DFT results

We ran harmonic transition-state theory on RPBE//rev-vdW-DF2 on the reaction TaCp(CO)3* → Ta(CO)3* + (Cp)* on N-terminated ε-TaN(10-11) and found that its log10(kf/s⁻¹) at 200 °C is 13.0, its log10(kf/s⁻¹) at 300 °C is 13.1, its log10(kf/s⁻¹) at 400 °C is 13.1 and its log10 of the reverse rate constant in s⁻¹ at 300 °C, per site at unit coverages is 10.8.